{"formula": "AuSnSb", "sg": "P3m1", "xc": "DFT (r2SCAN)", "bulk modulus [GPa]": 56}